{"compound": "interstitial C at an asymmetric Σ33 GB in bcc Mo, 33.6° (-2 -13 5)/(-3 -3 2)", "system": "site ranked 48 of 76 from the most stable by a learned potential, 0.72 solute atoms per nm²", "method": "PBEsol + Landauer transport", "remark": "the same calculation in r2SCAN missed its lab check on pure metals' clean boundaries", "increase in resistance-area product over the clean boundary [fΩ m²]": 0.071, "area-specific resistance [fΩ m²]": 0.884, "R̄ (incident from (-2 -13 5) grain) [%]": 53.0, "R̄ (incident from (-3 -3 2) grain) [%]": 52.2, "Landauer conductance divided by cross-sectional area [×10¹⁵ S/m²]": 0.5950}